K2S3 (Cmc21) by r2SCAN and r2SCAN+rVV10 -> refractive index for light polarized along the a axis 2.167, refractive index for polarisation parallel to the b-axis 1.768, n (E ∥ c) 1.942
beta-quartz-type beryllium difluoride by DFT (r2SCAN) -> ordinary index of refraction no (E ⊥ c) 1.308, n (E ∥ c) 1.311; vs observed: BeF2 (amorphous): refractive index 1.275 (at 589 nm); BeF2 (amorphous, glass): refractive index 1.27 (at 589 nm)
triclinic calcium bismuth oxide Ca2Bi10O17 (P1, #1) by r2SCAN and r2SCAN+rVV10 -> RI for light linearly polarised in the direction θ = 15° (from z), φ = 151° (from x) 2.204, RI for light linearly polarised in the direction θ = 75° (from z), φ = −19° (from x) 2.353, RI for light linearly polarised in the direction θ = 87° (from z), φ = −109° (from x) 2.409
Li2ZnGeO4 (Pc) by DFT (r2SCAN) -> RI for light linearly polarised in the direction θ = 1° (from z), φ = 0° (from x) 1.739, refractive index for light polarized along the a axis 1.768, refractive index for polarisation parallel to the b-axis 1.769
CaTaO2N (Pmc21) by DFT (r2SCAN) -> refractive index for light polarized along the a axis 2.265, refractive index for polarisation parallel to the b-axis 2.435, n (E ∥ c) 2.688
tetragonal SrGeN2 (I-42d, #122) by DFT (r2SCAN) -> ordinary index of refraction no (E ⊥ c) 2.332, n (E ∥ c) 2.222
monoclinic barium tin sulfide BaSn3S4 (Pm, #6) by DFT (r2SCAN) -> RI for light linearly polarised in the direction θ = 19° (from z), φ = 180° (from x) 2.954, RI for light linearly polarised in the direction θ = 71° (from z), φ = 0° (from x) 3.094, refractive index for polarisation parallel to the b-axis 3.306
tetragonal MgAg2SiSe4 (I-42m, #121) by DFT (r2SCAN) -> ordinary index of refraction no (E ⊥ c) 2.454, n (E ∥ c) 2.595
MgCdTe2 (R3m) by DFT (r2SCAN) -> ordinary index of refraction no (E ⊥ c) 2.473, n (E ∥ c) 2.451
monoclinic Zn3Te2Se (Cc, #9) by r2SCAN and r2SCAN+rVV10 -> RI for light linearly polarised in the direction θ = 47° (from z), φ = 0° (from x) 2.722, refractive index for polarisation parallel to the b-axis 2.725, RI for light linearly polarised in the direction θ = 43° (from z), φ = 180° (from x) 2.730
SnTaV3O12 (R3c) by DFT (r2SCAN) -> ordinary index of refraction no (E ⊥ c) 1.952, n (E ∥ c) 1.896
CaB2C6 (Fmm2) by DFT (r2SCAN) -> refractive index for light polarized along the a axis 3.740, refractive index for polarisation parallel to the b-axis 1.876, n (E ∥ c) 3.587
trigonal Ga3Sr3SbSi2O14 (P321, #150) by DFT (r2SCAN) -> ordinary index of refraction no (E ⊥ c) 1.753, n (E ∥ c) 1.777
tetragonal barium tetrafluoridobromate(III) (BaBr2F8) (I-4, #82) by DFT (r2SCAN) -> ordinary index of refraction no (E ⊥ c) 1.624, n (E ∥ c) 1.518
C3H5NO2SZn (P212121) by DFT (r2SCAN) -> refractive index for light polarized along the a axis 1.785, refractive index for polarisation parallel to the b-axis 1.765, n (E ∥ c) 1.809
hexagonal W3Te2Se4 (P-6m2, #187) by DFT (r2SCAN) -> ordinary index of refraction no (E ⊥ c) 3.951, n (E ∥ c) 2.450